Computed values

compound	space group	theory	remark	enthalpy of formation [eV per atom]
Al2NP	P3m1	PBEsol	-	-0.73
Ga5CoEr	P4/mmm	PBE	-	-0.45
Mn3Fe13	P4/mmm	PBE	-	0.05
MgLi7	P-6m2	MACE-MPA-0 (machine-learned potential)	-	-0.01
In4B3P7	Cm	PET-OMat-S+D3(BJ) (machine-learned potential)	-	-0.04
SnZnMgGeO6	R3	SevenNet-l3i5 (machine-learned potential)	-	-1.80
CdMg2Cu3Sb4	P-42m	PET-OMat-S (machine-learned potential)	-	0.05
GaIn2Sb3	P3m1	PBEsol	-	-0.07
ScInSi2O7	C2	r2SCAN	-	-2.98
Ba3ZrTi2O9	Amm2	r2SCAN	-	-3.46
TaMo2	P-3m1	LDA	doubtful: it includes the strain energy of another functional's geometry	-0.09
AuNi	P-6m2	PBE	-	0.23
InCd2O	Cmcm	PBE	-	-0.37
VS2	P-3m1	MS2	doubtful: it includes the strain energy of another functional's geometry	-0.88
YSc2In2N5	Imm2	PBE	doubtful: it includes the strain energy of another functional's geometry	-0.94
NbTaO4	Cmmm	PBE	doubtful: it includes the strain energy of another functional's geometry	-2.58
Pt2SnSe6	P-3m1	r2SCAN	doubtful: it includes the strain energy of another functional's geometry	-0.42
AgNb	Pm-3m	r2SCAN+rVV10	-	0.56
MnNaF3	Pm-3m	PBEsol	not the ground state	-2.30
TiZr3S8	Amm2	PBEsol	-	-1.37
Pb2TiTaO6	P4/mmm	PBEsol	-	-2.29
cubic PtBaAs	-	PET-OMAD-S (machine-learned potential)	-	-0.96
Cs4Ge3S3	Fmm2	PBEsol	-	-0.59
Al2TaScAs2	F222	LDA	-	-0.46